Calculated properties

Q: What does r2SCAN+rVV10 give for CaGa2Si2As2 [P-3m1, trigonal]?
A: The shear modulus is 53 GPa and the Young's modulus is 128 GPa.

Task: estimate the DFT (PBEsol) result for InWN2 [P-6m2, hexagonal].
Answer: shear modulus 84 GPa and Young's modulus 216 GPa

Task: estimate the r2SCAN meta-GGA result for Ba3SrSc2Ta2O12 [P4_2/mcm, tetragonal].
Answer: shear modulus 102 GPa and Young's modulus 254 GPa

Task: estimate the r2SCAN+U result for Cs2Cu2Mo3O12 [P2_12_12_1, orthorhombic].
Answer: shear modulus 20 GPa and Young's modulus 49 GPa

When ZrSi2 (Cmcm) is measured, the Young's modulus is 234.8 GPa (orthorhombic).
Q: What does r2SCAN meta-GGA give for ZrSi2 [Cmcm]?
A: The shear modulus is 101 GPa and the Young's modulus is 240 GPa.

Task: estimate the r2SCAN meta-GGA result for Lu4Cu3ZnSn4 [P-43m, cubic].
Answer: shear modulus 55 GPa and Young's modulus 137 GPa

Q: What does r2SCAN meta-GGA give for Ti4P3S [P6_3/mmc, hexagonal]?
A: The shear modulus is 89 GPa and the Young's modulus is 219 GPa.

Q: What does r2SCAN meta-GGA give for Sc2MgB6 [Cmmm, orthorhombic]?
A: The shear modulus is 178 GPa and the Young's modulus is 403 GPa.

Q: What does r2SCAN+rVV10 give for NaGaGeSi2As2 [R3m]?
A: The shear modulus is 33 GPa and the Young's modulus is 81 GPa.

Q: What does DFT (PBEsol) give for LiPd2Ag2 [P6_3/mmc, hexagonal]?
A: The shear modulus is 44 GPa and the Young's modulus is 118 GPa.

Task: estimate the r2SCAN+rVV10 result for Pd3SeS2 [P4_2/mmc, tetragonal].
Answer: shear modulus 17 GPa and Young's modulus 47 GPa

Q: What does r2SCAN+rVV10 give for SbTe [Fm-3m, cubic]?
A: The shear modulus is 13 GPa and the Young's modulus is 36 GPa.

Task: estimate the r2SCAN+rVV10 result for RbTlCdTe3 [Cc, monoclinic].
Answer: shear modulus 6 GPa and Young's modulus 17 GPa

Q: What does r2SCAN+rVV10 give for AgGaSi2P4 [I-42m, tetragonal]?
A: The shear modulus is 50 GPa and the Young's modulus is 127 GPa.

Q: What does r2SCAN+rVV10 give for Cs2NaNiPd2RhTe6 [C2/m]?
A: The shear modulus is 17 GPa and the Young's modulus is 44 GPa.

Task: estimate the r2SCAN meta-GGA result for La2AlI2 [P-3m1, trigonal].
Answer: shear modulus 7 GPa and Young's modulus 18 GPa

Task: estimate the r2SCAN meta-GGA result for SrGaAsTe [Cmc21].
Answer: shear modulus 19 GPa and Young's modulus 49 GPa

Measurements on CdTe (F-43m) find a shear modulus of 14.2 GPa and a Young's modulus of 36.5 GPa.
Q: What does r2SCAN meta-GGA give for wurtzite cadmium(II) telluride [P6_3mc, hexagonal]?
A: The shear modulus is 14 GPa and the Young's modulus is 37 GPa.

Task: estimate the DFT (PBEsol) result for Zr3N2 [R-3m, rhombohedral].
Answer: shear modulus 75 GPa and Young's modulus 198 GPa

Task: estimate the r2SCAN meta-GGA result for Tl2Zn3S4 [Ibam, orthorhombic].
Answer: shear modulus 14 GPa and Young's modulus 37 GPa

Q: What does r2SCAN meta-GGA give for Tl2La2GeSiO8 [P21]?
A: The shear modulus is 45 GPa and the Young's modulus is 118 GPa.

Q: What does r2SCAN meta-GGA give for Suzuki-type Li6MgBr8 [Fm-3m, cubic]?
A: The shear modulus is 16 GPa and the Young's modulus is 40 GPa.

Task: estimate the r2SCAN meta-GGA result for GeSiC2 [P3m1].
Answer: shear modulus 180 GPa and Young's modulus 420 GPa

Task: estimate the r2SCAN meta-GGA result for TaMo [Imma, orthorhombic].
Answer: shear modulus 82 GPa and Young's modulus 221 GPa

Task: estimate the r2SCAN meta-GGA result for Tb8P2S7 [P-31m, trigonal].
Answer: shear modulus 54 GPa and Young's modulus 134 GPa

Task: estimate the r2SCAN+rVV10 result for orthorhombic cadmium tin nitride.
Answer: shear modulus 50 GPa and Young's modulus 133 GPa

Task: estimate the r2SCAN+rVV10 result for Cu2Ge3As2Te2 [Imm2].
Answer: shear modulus 33 GPa and Young's modulus 85 GPa

Q: What does r2SCAN+rVV10 give for HfOS [P4/nmm]?
A: The shear modulus is 102 GPa and the Young's modulus is 260 GPa.

Task: estimate the r2SCAN meta-GGA result for TiOsIr2 [P4/mmm, tetragonal].
Answer: shear modulus 173 GPa and Young's modulus 440 GPa

Task: estimate the r2SCAN meta-GGA result for Nd4Zn12PbSnGe4 [Pm].
Answer: shear modulus 43 GPa and Young's modulus 109 GPa

Q: What does r2SCAN meta-GGA give for LuScNi4B4C2 [P4/mmm, tetragonal]?
A: The shear modulus is 81 GPa and the Young's modulus is 214 GPa.

Q: What does r2SCAN meta-GGA give for LiMnSe2 [P-3m1, trigonal]?
A: The shear modulus is 12 GPa and the Young's modulus is 34 GPa.